Calculated properties

H₂SO₅-mediated oxidation of the SiGe model compound GeH₂(SiH₃)–H at the Ge–H bond in water, one-step oxidation mechanism, with 3 additional explicit waters, etchant as a preformed complex at 1 M
functional: ωB97M-V/SMD//B3LYP-D4
remark: this method missed its lab check; B3LYP-D4 and ωB97M-V disagree, so the saddle may be misplaced; probably too high, as this functional overestimates saddles with a long O-O bond; ωB97M-V's barriers for Ge and SiGe are far above those from measured etch rates
overall free-energy barrier ΔG‡ (25 °C, largest climb from the reactants or any earlier minimum): 133.3 kJ mol⁻¹
common logarithm of the transition-state theory (TST) rate per bond per second with 1 molar pre-associated etchant at 25 °C: -10.6

H abstraction from adsorbed Mo((CH₃)₃CN)2(N(CH₃)₂)2, giving Mo(CH₃C(CH₂)(CH₃)N)((CH₃)₃CN)(N(CH₃)₂)2* and H*, on Mo(321) at a NH precoverage of 9.0 nm⁻², surface cell area 1.67 nm²
functional: harmonic transition-state theory on r2SCAN+rVV10//rev-vdW-DF2
remark: the same calculation in rev-vdW-DF2 missed its lab check on clean surfaces' barriers; the layer rearranges into a higher form than its reference, and a lower one may exist; it may split as it lands; the barrier may be far too high, as the path may not begin at the reactant's lowest pose; the search may have missed a lower arrangement of the layer; may be too fast, as any rise to the separated fragments isn't counted
log10 of the forward rate constant in s⁻¹ at 200 °C: -7.5
log10 of the forward rate constant in s⁻¹ at 300 °C: -3.4
log10 of the forward rate constant in s⁻¹ at 400 °C: -0.5

indium phosphide InP, antisite P on the In sublattice complexed with Be incorporated on the In sublattice (PIn–BeIn), charge state -1, Cs symmetry
functional: r²SCAN
remark: further local modes may be missing; the cell may be too small
average Be–P bond length (4 bonds of the defect Be, 64-site supercell, single k-point): 2.244 Å
⟨d(P–P)⟩ over 3 P neighbors of the defect P (64-site cell, single k-point): 2.332 Å
total magnetic moment (spin contribution): 0 μ_B

SiO₂ on (001)-oriented Si, Si dangling bond (backed by three Si, a centre of the Pb family) near the interface, 0.9 Å into the Si from interface 1, total charge 0, reaction: Si-H + HF → Si-F + H2
functional: HSE
remark: one path at one site in one model; not checked against measurements
energy of the initial state with respect to a lone neutral passivated site and a free HF molecule: 0.15 eV
energy at the top of the reaction barrier, taking the isolated uncharged passivated site plus HF in vacuum as zero: 1.64 eV
product-state energy referenced to the isolated neutral passivated defect and gaseous HF: -0.59 eV
reaction energy for infinitely separated reactants and products: -0.76 eV

bare MgO(100), ordered monolayer of the alcohol C10H5F17O (R-OH → RO* + H*, R = 1H,1H,2H,2H-perfluorodecyl, H* on a surface anion), 3.25 molecules per nm², 2 per cell
functional: rev-vdW-DF2
remark: this kind of calculation missed its lab check; such changes were mostly too negative; protons moved, so the layer isn't quite the equation's product
coating-induced work function change Δφ from the vacuum level shift under flat-band conditions: 0.97 eV

the reaction Ti(CH3)Cl3* → Ti(CH2)Cl3* + H* on Si-terminated C54-TiSi2(111) precovered with 17.6 H per nm², 1.36 nm² cell
functional: harmonic transition-state theory on optB88-vdW//rev-vdW-DF2
remark: the same calculation in rev-vdW-DF2 missed its lab check on clean surfaces' barriers; the layer has a lower arrangement that the search missed; the surface itself rearranges; the layer rearranges into a higher form than its reference, and a lower one may exist; the search may have missed a lower arrangement of the layer; may include a further rebuilding of the surface; may be too fast, as any rise to the separated fragments isn't counted
log10(s_r) at 300 °C, with s_r the reactive sticking coefficient without blocking by the layer: -14.1

amorphous In-Ga-Zn oxide (In:Ga:Zn = 10:1:1), Ga atom (with a share of the trapped electrons; neighbours O at 1.85, 1.90 and 1.94 Å; nearest metal Ga at 2.67 Å; 1.68 Å from the defect) at an O vacancy (charge 0; the missing O was bonded to 2 Ga and 1 Zn; nearest metals Ga at 1.5 Å, Ga at 1.7 Å, Zn at 2.1 Å, Ga at 3.2 Å and In at 3.5 Å)
functional: r2SCAN ΔSCF
remark: not checked against measurements; a learned potential made the glass; it may ionize in a larger cell
Ga 2p core-level binding energy shift relative to the Ga average in the defect-free film: -0.70 eV

beta-Ga₂O₃, Li incorporated on the Ga sublattice complexed with Al incorporated on the Ga sublattice (LiGa–AlGa), charge -1, spin 1/2, on the Ga site with 4 O at a mean 1.84 Å and the Ga site with 6 O at a mean 2.00 Å, about C1 symmetry, nucleus: Al with 6 O at 1.78 to 2.05 Å, part of the defect, 4.31 Å from the atom with the most spin
functional: r2SCAN on HSE06 geometries
remark: the isotropic part lacks core polarization
²⁷Al isotropic hyperfine coupling constant: -1.81 MHz
²⁷Al dipolar hyperfine coupling b (A_∥ = a_iso + 2b): 0.27 MHz

TiAlN2 (I41/amd), interstitial Cl, another low site, Cl takes a site of N and pushes that atom out, Cl next to 3 Al and 3 Ti and 5 N, host N displaced off the lattice sites, 0.24 Å from the nearest ideal N site
functional: RPBE on rescaled r2SCAN geometries
remark: not checked against measurements; the small cell strains the interstitial, raising its energy
E − E_min(r2SCAN), E_min at the site with Cl next to 3 Al, 3 Ti, 5 N and host N displaced off the lattice sites, without ZPE: 0.10 eV

O-deficient site (V_O) with added S close to the a-Al₂O₃/a-InGaZnO₄ interface, at a depth of 0.2 Å in amorphous InGaZnO₄ from interface 1
functional: HISS
remark: one site in one model; a lower structure may be missing; the passivant doesn't stay bonded at the defect; includes a wider rearrangement of the stack; an unsure charge correction; its depth differs with its charge; not checked against measurements
passivation reaction energy (negative if exothermic) exchanging atoms with orthorhombic S₈, Fermi level at mid-gap of amorphous InGaZnO₄: -2.79 eV
energy change on passivating with H₂S and liberating H₂ (negative if exothermic), E_F at mid-gap of amorphous InGaZnO₄: -2.29 eV

β-ZrF₄(100) slab with one ZrF₄ unit added, reaction Zr* + 4 F* + 2 HI(g) → ZrF2I2(g) + 2 HF(g) at the added Zr atom (originally bonded to 6 F), 1.54 nm² surface cell
functional: RPBE//r2SCAN+rVV10
remark: r2SCAN+rVV10 missed its lab check on which materials etch
net reaction energy per atom removed: 0.51 eV

ordered Mg₀.₇₅Cd₀.₂₅Te (No. 215), Si interstitial (Siᵢ), ordered structure, atoms exchanged with the bulk elements
functional: HSE
remark: a lower state may be missing; not checked against measurements
formation energy with the Fermi level at midgap: 3.36 eV
most stable charge state with the Fermi level at midgap: 1 e
E_f(q = +2, E_F = E_VBM): 0.71 eV
E_f(q = +1, E_F = E_VBM): 1.98 eV
E_f(q = 0, E_F = E_VBM): 3.41 eV
E_f(q = -1, E_F = E_VBM): 5.88 eV

Ru (No. 194), substitutional-interstitial Mo-O pair (Mo on the Ru site), supercell: 96 sites, separation: 1.89 Å, shared host neighbors: none, Ru neighbors of O: 3
functional: r²SCAN
relaxation volume change ΔV_rel on pairing: 0.0 Å3
greatest distance moved by a host atom: 0.23 Å
net Bader charge of molybdenum: 1.05 e
d_min(Mo-Ru): 2.45 Å
offset Δr(Mo) from the lattice site: 0.38 Å
net Bader charge of oxygen: -1.02 e

adsorption of O₃ on fluorinated wurtzite ZnO(0001) carrying 5.6 bridging F per square nanometre, molecularly adsorbed at 0.92 per nm²
functional: r2SCAN+rVV10
remark: not checked against measurements; the gap nearly closes, so it's sensitive to the cell and method; the slab has an unscreened polarization field; a bond of the surface opens
ΔE_ads (negative means binding): -1.14 eV

gaseous BH3(CO), name: carbonyltrihydridoboron
functional: binary-encounter-Bethe (BEB) theory on Hartree-Fock orbitals with an ωB97M-V threshold
remark: this method missed its lab check
maximum total electron ionization cross section σ_max: 5.61 Å²

ZrSSe over ZrS₂ (S, Zr and Se planes from the bottom up) under AbC AbC-to-AbC BcA sliding, site order bottom to top, uppercase = anion, coherently strained layers
functional: optB86b-vdW
remark: not checked against measurements; sensitive to the choice of valence shells
interlayer binding energy, AbC AbC stacking: 21.98 meV Å⁻²
sliding energy barrier from AbC AbC stacking: 30.27 meV per unit cell
area-normalized sliding barrier from AbC AbC stacking: 2.581 meV Å⁻²
sliding barrier out of AbC BcA stacking: 2.55 meV per unit cell
ideal interlayer shear strength for sliding from AbC AbC stacking: 465 MPa

Zn-doped cubic BN (F-43m) with 3.12% of the B sites substituted (2.7×10²¹ cm⁻³), neutral dopants in a periodic supercell, undoped r2SCAN lattice parameters, without SOC
functional: LAK on r2SCAN geometries
remark: not checked against measurements; its carriers are neither clearly free nor bound
total magnetization per dopant atom: 0.96 μ_B
magnetic moment of the zinc atom: 0.13 μ_B
magnetic moment on the neighbours of Zn: 0.38 μ_B

isolated Au adatom at the A step of stepped Pt(111) (square microfacet)
functional: RPBE
remark: the same calculation in r2SCAN+rVV10 missed its lab check on metal adatoms
adsorption energy at the step foot, relative to the free atom (negative = bound): -2.753 eV

ordered Ga₀.₅Al₀.₅Sb (No. 115), Co incorporated on the Al sublattice (CoAl), ordered alloy, under the most favorable growth conditions for the defect, Δμ_Co = -0.6 eV and Δμ_Al = -0.47 eV relative to the elemental phases
functional: r2SCAN+rVV10 with HSE06 band edges
remark: not checked against measurements
E_f(q = 0, E_F = E_VBM): 2.07 eV
E_f(q = -1, E_F = E_VBM): 2.18 eV
E_f(q = -2, E_F = E_VBM): 3.43 eV
formation energy with the Fermi level at midgap: 1.63 eV

Σ5 (210)[001] symmetric tilt grain-boundary diffusion of interstitial B in CsCl-type RuAl
functional: RPBE
remark: not checked against measurements
segregation energy relative to the same defect in bulk RuAl (negative = favourable): -1.14 eV

monoclinic ZrO₂ (No. 14), Mn incorporated on the Zr sublattice (MnZr), charge +1, spin 2, about C1 symmetry, nucleus: O with 1 Mn at 1.89 Å and 3 Zr at 2.19 to 2.32 Å, 1.89 Å from the atom with the most spin
functional: r2SCAN on HSE06 geometries
remark: in a test radical the isotropic part was over 25% off the all-electron value
¹⁷O Fermi contact term: 0.74 MHz
uniaxial hyperfine constant b of the oxygen-17 nucleus (A∥ = a + 2b): 2.47 MHz

surface-hydroxylated (0001) α-Al₂O₃ (areal density of bridging OH = 15.3 nm⁻²), N atom (in C10H24N3W; bonded to C and W; accepting an H bond from O; one of 2 alike) of the adsorbed product of the step O-H* + W(NtBu)2(NMe2)2 → O-W(NtBu)2(NMe2)* + HNMe2, coverage 0.73 × 10¹⁴ cm⁻²
functional: PBEsol ΔSCF on r2SCAN+rVV10 geometries
remark: not checked against measurements; the product may have lower forms
core-level N 1s binding-energy shift (relative to N bonded to C and W in gaseous W(NtBu)2(NMe2)2): -1.60 eV

ZrS₂-supported PtSSe layer (S-Pt-Se bottom to top) in AbC AbC registry, site order bottom to top, uppercase = anion, coherently strained layers
functional: LDA
remark: not checked against measurements
valence band edge referenced to the upper vacuum level: -5.444 eV
CB edge position vs. top vacuum level: -5.052 eV

aluminum nitride AlN, N vacancy complexed with S incorporated on the N sublattice (VN–SN), charge -1, spin 1/2, about C1 symmetry, nucleus: S with 4 Al at 2.21 to 2.33 Å, part of the defect, 3.46 Å from the atom with the most spin
functional: DD-PBE0 on HSE06 geometries
remark: the sign means little, as η is near 1
quadrupole coupling constant (QCC) eQV_zz/h for sulfur-33: -3.14 MHz